First-principles data

| crystal | case | theory | remark | ground-state intrinsic atomic orbital (IAO) charge on the silicon atom [e] |
|---|---|---|---|---|
| structural model 2 of SiO2 on (111)-oriented Si | Si atom (bonded to 4 O at 1.60 to 1.64 Å; 5.6 Å into the amorphous SiO2 from the interface) in a stack | HSE06 | one small model of the interface | 1.85 |